Simulation summary

| compound | space group | system | theory | remark | result |
|---|---|---|---|---|---|
| AlCLaY2 | P4/mmm | neutral carbon vacancy, 40-atom cell, from the pure elements | PBEsol | - | formation energy 0.7 eV |
| BGa4NP4 (010) surface | Cm | 3.6 Å film | r2SCAN | - | ionization potential 5.7 eV |
| VRh4Pt4 | I4/mmm | (110) surface, 5.8 Å film | HSE06 | - | work function 5.2 eV |
| 1T-SiTe2 | P-3m1 | - | r²SCAN+rVV10 | - | lattice constant a 3.788 Å; lattice constant c 6.782 Å |
| Cl2PRh | P3m1 | ultrathin sheet, 1 layer | HSE06+D3 | - | cleavage energy 0.2 J/m² |
| B5PAs2Sb2 | Imm2 | neutral O interstitial, 50-atom cell, from the pure elements | r²SCAN+D3(BJ) | - | formation energy -1.7 eV |
| Cr4Sn | I4/m | - | OFR2 | - | density of states within about 0.4 eV of the Fermi level 0.731 states/eV per atom |
| TiS2 | - | Bi substituting for S in a sheet, 1 in 24 | r2SCAN | doubtful | work function 5.1 eV |
| PtCu3 | Fmmm | - | PBEsol | - | elastic Debye temperature 312.0 K |
| zirconium titanate (100) surface | P-421m | 7.1 Å film | OFR2 | - | electron affinity 4.6 eV |
| FeGe2 | I4/mcm | In substituting for Fe, 1 in 8 | HSE06 | doubtful: it includes the strain energy of another functional's geometry | substitution energy 1.8 eV |
| Hf9S16Se2 | R3m | far pair | SCAN+rVV10 | doubtful: it includes the strain energy of another functional's geometry | interaction energy of the pair (negative for attraction) -0.003 eV |
| NOZr4 (110) surface | I41md | 10.7 Å film | WC | - | density of states within about 0.2 eV of the Fermi level 0.995 states/eV per atom |
| delta-hafnium mononitride | - | zinc at the hafnium position, 1 in 16 | PBEsol | - | density of states within about 0.4 eV of the Fermi level 0.280 states/eV per atom |
| AuI7Pb2 (100) surface | P-1 | 12.9 Å film | PBEsol+D3(BJ) | - | calculated smallest direct gap 0.931 eV |
| TiSi6C7 | Imm2 | Ge substituting for C (site 4 of 4), 7.14% Ge | HSE06 | - | calculated widest gap near the Fermi level 0.574 eV; calculated gap between filled and empty levels 0.574 eV |
| AsGa4NP2 | P3m1 | - | r²SCAN+D3(BJ)+SOC | doubtful: it includes the strain energy of another functional's geometry | formation energy -0.3 eV per atom |
| IrBi3O7 | Cmcm | - | r2SCAN | - | lattice constant a 7.704 Å; lattice constant b 10.69 Å; lattice constant c 7.474 Å |
| Hf3Sb | I-4 | - | HSE06 | doubtful: it includes the strain energy of another functional's geometry | formation energy -0.5 eV per atom |
| NiPdTi2 | Cmmm | - | r²SCAN+rVV10 | - | volume 14 Å³ per atom |
| Sc2Zn2O5 | P-3m1 | neutral O vacancy (next to 3 Sc and 3 Zn), 36-atom cell, from the pure elements | r²SCAN+D3(BJ) | - | formation energy 5.6 eV |
| HfMgO7Ti2 | C2 | - | HSE06 | - | lattice constant a 6.340 Å; lattice constant b 8.836 Å; lattice constant c 5.179 Å |
| Cd3S4Zn | Cc | neutral sulfur vacancy (site 4 of 4), 32-atom cell | HSE12s | - | calculated widest gap near the Fermi level 2.409 eV; calculated gap between filled and empty levels 2.409 eV |
| Pd4Sc5Zn (101) surface | P4/mmm | 9.6 Å film | r²SCAN+rVV10 | - | surface energy 2.0 J/m² |